First-principles data

PBEsol gives Sn5STe4 [R-3m] a unit-cell parameter a of 4.374 Å, a c-axis lattice parameter of 53.23 Å, a density of 6.416 g cm⁻³, a mean distance to the closest neighbouring atom of 3.067 Å and a min. internuclear distance of 2.915 Å. r²SCAN gives the (110) surface of PbSn2S2Se [Cmc21] (17.0 Å film) (remark: doubtful: the cells may differ in a second way, such as a distortion that only some of them made, so their differences needn't come from the stated change) an EA of 3.40 eV.